DFT results

GW (G0W0 from r2SCAN) gives As<sub>Bi</sub> in Bi<sub>2</sub>Sr<sub>3</sub>Se<sub>6</sub> in R-3m (1-in-6 replacement) a computed largest energy gap near the Fermi level of 1.195 eV and a computed HOMO-LUMO energy gap ΔE<sub>HL</sub> of 1.195 eV.
PET-OMAD-S (machine-learned potential) predicts that the (101) facet of MoHf<sub>4</sub>Ge<sub>3</sub> in I4/mcm (film thickness 11.7 Å) has a surface energy per unit area of 1.93 J/m^2.
r2SCAN meta-GGA predicts that the (100) surface of Pd5Zn2Si in Pbam (13.4 Å film) has a density of states within about 0.2 eV of the Fermi energy of 0.301 states/eV per atom.
DFT-LDA predicts that Sr<sub>K</sub> in potassium hydrosulfide in R3m (1-in-12 replacement) (remark: doubtful: it includes the strain energy of another functional's geometry) has an energy of substitution of 0.10 eV.
r2SCAN meta-GGA gives Sb<sub>As</sub> (next to 1 Al, 1 Ga and 2 In) in AlGaInAs<sub>3</sub> in C2 (1-in-18 replacement) an a-axis length of 5.833 Å, a lattice constant b of 17.50 Å, a lattice parameter c of 5.854 Å, an average nearest-neighbor distance at the 4-coordinate dopant site of 2.674 Å and a relative change in volume per atom of 1.346 %.
r2SCAN meta-GGA gives a neutral Tl-on-Os antisite in OsTlO3 in R-3 (40-atom cell) (remark: doubtful) a largest local magnetic moment (spin contribution) of 1.262 μ_B.
PBEsol+D3 gives the (001) surface of K2HgTe2 in C2/m (8.4 Å film) (remark: doubtful: it includes the strain energy of another functional's geometry) a surface energy per unit area of 0.16 J/m^2.
HSE06 hybrid DFT predicts that the (311) facet of diamond cubic silicon in Fd-3m (d<sub>slab</sub> = 13.1 Å, hydrogen termination) has a nucleus-to-nucleus film thickness excluding hydrogen atoms of 11.84 Å and a minimum interatomic distance excluding H atoms of 2.344 Å.
r2SCAN meta-GGA gives the (001) facet of Sn<sub>6</sub>InNi<sub>4</sub> in I-42m (film thickness 4.7 Å) a density of states within about 0.2 eV of the Fermi energy of 0.587 states/eV per atom.
HSE06 hybrid DFT gives the (010) facet of ordered Cd<sub>0.5</sub>Zn<sub>0.5</sub>O in Pna2<sub>1</sub> (film thickness 3.4 Å) a computed minimum direct band gap of 3.434 eV.
HISS predicts that the (100) facet of Be<sub>2</sub>RaP<sub>2</sub> in I4/mmm (film thickness 9.4 Å) (remark: doubtful: it includes the strain energy of another functional's geometry) has a surface energy per unit area of 0.91 J/m^2.
DFT (PBEsol) predicts that CsRbSn4Br10 in I422 has a formation energy of -1.20 eV per atom.
r2SCAN meta-GGA gives Te<sub>As</sub> in ordered AlP<sub>0.5</sub>As<sub>0.5</sub> in P-4m2 (1-in-8 replacement) an a-axis length of 3.966 Å, a lattice parameter c of 11.14 Å, an average nearest-neighbor distance at the 4-coordinate dopant site of 2.687 Å and a relative change in volume per atom of 1.191 %.
r2SCAN meta-GGA predicts that the (11-20) facet of wurtzite aluminum arsenide in P6<sub>3</sub>mc (film thickness 14.0 Å) has a VBM depth below vacuum of 5.63 eV. As measured, AlAs (F-43m) has an ionisation energy of 6 eV.
SevenNet-0+D3(BJ) (machine-learned potential) predicts that the (010) facet of Bi<sub>2</sub>MgO<sub>4</sub> in C2/m (film thickness 6.7 Å) has a surface energy per unit area of 0.92 J/m^2.
DFT (PBEsol) gives ordered Mg<sub>0.75</sub>Zn<sub>0.25</sub>O in Cmmm a volumetric mass density of 4.450 g/cm3, an average nearest-neighbor distance ⟨d<sub>NN</sub>⟩ of 2.101 Å, an a-axis length of 5.971 Å, a lattice constant b of 8.451 Å, a lattice parameter c of 2.992 Å and a mean Mg–neighbor distance (6 nearest neighbors) of 2.106 Å.